Task: estimate the EAM (force field) result for Pd4Au3Ag (C2/m).
Answer: isotropic shear modulus μ (Hill approximation) 37.42 GPa, polycrystalline Young's modulus (Hill) 104.5 GPa, isotropic Poisson ratio (VRH) 0.397, polycrystalline longitudinal sound velocity 3.843 km/s, shear sound speed (polycrystalline) 1.591 km/s and Debye temperature Θ$_{D}$ from the average sound velocity 213.7 K

Q: What does PET-OMat-S (machine-learned potential) give for monoclinic GePd$_{2}$Si (No. 11)?
A: The isotropic shear modulus μ (Hill approximation) is 45.58 GPa, the polycrystalline Young's modulus (Hill) is 122.7 GPa, the isotropic Poisson ratio (VRH) is 0.346, the polycrystalline longitudinal sound velocity is 4.858 km/s, the shear sound speed (polycrystalline) is 2.359 km/s and the Debye temperature Θ$_{D}$ from the average sound velocity is 313.9 K.

Task: estimate the MACE-MPA-0 (machine-learned potential) result for trigonal CuMg$_{3}$O$_{6}$Zn$_{2}$ (No. 156).
Answer: isotropic shear modulus μ (Hill approximation) 37.83 GPa, polycrystalline Young's modulus (Hill) 103.2 GPa, second-order elastic constant C$_{11}$ 191.8 GPa, second-order elastic constant C$_{12}$ 112.1 GPa, second-order elastic constant C$_{13}$ 96.69 GPa and second-order elastic constant C$_{33}$ 154.0 GPa

Q: What does LDA give for zincblende GeSi?
A: The isotropic shear modulus μ (Hill approximation) is 59.43 GPa, the polycrystalline Young's modulus (Hill) is 144.5 GPa, the second-order elastic constant C$_{11}$ is 143.7 GPa, the second-order elastic constant C$_{12}$ is 55.20 GPa and the second-order elastic constant C$_{44}$ is 72.41 GPa.